Computed values

crystal & space group & system & functional & result & experiment \\
\hline
InCdScO4 & R3m, no. 160 & biaxially strained by -3% in the (11-20) plane, cell otherwise fixed & GGA-PBE & strain-induced change in total energy 24.53 meV per atom; average in-plane stress (tensile positive) -9.775 GPa & - \\
ordered Hf0.25Zr0.75O2 & C2/c, no. 15 & - & GGA-PBE & theoretical E_gap 4.1 eV & - \\
BiLiSe3 & R-3c, no. 167 & - & GGA-PBEsol & mass per unit volume 6.249 g/cm³; ⟨d_NN⟩ 2.531 Å; a-axis lattice constant 7.708 Å; mean distance d_avg of the 3 nearest atoms from the Se site 2.736 Å & - \\
Al7Mn2Ca3 & R-3m, no. 166 & - & GGA-PBE & E_form -0.2 eV atom⁻¹ & - \\
cinnabar (mercury sulfide) & P3_221, no. 154 & -1.5% equibiaxial strain in (10-10) & GW (G0W0 from PBE) & theoretical E_gap 1.9 eV & unstrained HgS (α (cinnabar, hexagonal), P3121): band gap 2.0 eV \\
CuAgTi2 & P4mm, no. 99 & - & GGA-PBEsol & mean density of states in a window of roughly ±0.2 eV centred on E_F 0.583 states/eV per atom; average band velocity magnitude at E_F 3.719 10⁵ m/s & - \\
2H-tin disulfide & P-3m1, no. 164 & +1.6% equibiaxial strain in (0001) & LDA & V/N 22 Å^3/atom & - \\
AsGa2AlP4 & P-4m2 & - & GGA-PBEsol & a-axis lattice constant 3.899 Å; lattice constant c 11.18 Å; mass per unit volume 3.568 g/cm³; ⟨d_NN⟩ 2.382 Å & - \\
Zn2FeCs3F9 & P6_3/mmc, no. 194 & - & PBE+U & E_form -2.8 eV atom⁻¹ & - \\
MoZrHfN3 & P3m1, no. 156 & +1.2% equibiaxial strain in (0001) & MACE-MPA-0 (machine-learned potential) & strain-induced change in total energy 4.627 meV per atom; average in-plane stress (tensile positive) 5.404 GPa & - \\
Al5InP2As4 & Pmm2, no. 25 & - & PET-OMat-S (machine-learned potential) & shear modulus (VRH average) 38.91 GPa; Young's modulus E in the Hill approximation 98.06 GPa; Poisson's ratio ν_H in the Hill approximation 0.260; theoretical Vickers hardness (H_v, empirical model) 5.876 GPa; polycrystalline longitudinal sound velocity 5.771 km/s; S-wave velocity of the polycrystalline material 3.287 km/s & - \\
Ga2In2N3As & R3m, no. 160 & - & GGA-PBEsol & V/N 16 Å^3/atom & - \\
Li2CuP & Cmcm & - & GGA-PBEsol & E_form -0.5 eV atom⁻¹ & - \\
La2ScAlO6 & I4/m & -0.8% biaxial strain in the (001) plane & GGA-PBE & hole effective mass m_h* harmonically averaged over directions 1.054 m_0 & - \\
Hf3N2O3 & Cmcm & -2.25% uniaxial strain along [100] & vdW-DF-cx & theoretical E_gap 3.3 eV & - \\
Cd6S5Se & P3m1, no. 156 & - & GGA-PBEsol & theoretical E_gap 0.7 eV & - \\